Si: silicon with 2 Sn added and 3 Si removed, structure df6f35 by PBEsol => energy change from the start -0.53 eV
SiO2: α-quartz with 1 Al, 1 N and 1 H added, and 2 O and 1 Si removed, in charge state +2, structure 0dd2d9 by PBEsol => energy change from the start -1.74 eV
Al2O3: α-Al2O3 with 1 Al and 1 H added, in charge state +2, structure 91c4f4 by PBEsol => energy change from the start -2.72 eV
Ru: the Ru(0001) surface with 3 N and 3 H added, and 1 Ru removed, structure 9bd6d5 by DFT-r2SCAN => energy change from the start -1.54 eV
MgO: MgO with 3 N added, in charge state +1, structure fdd0ad by DFT-r2SCAN => energy change from the start -7.69 eV
MoS2: monolayer MoS2 with 2 O and 2 H added, and 2 S removed, structure 515a24 by DFT-r2SCAN => energy change from the start -2.76 eV
SiC: 4H-SiC with 1 C, 1 N and 1 O added, and 2 Si removed, structure 39e164 by DFT-r2SCAN => energy change from the start -0.27 eV
BN: monolayer hexagonal BN with 1 C, 1 O and 1 H added, and 1 B and 2 N removed, structure aa0769 by PBEsol => energy change from the start -2.27 eV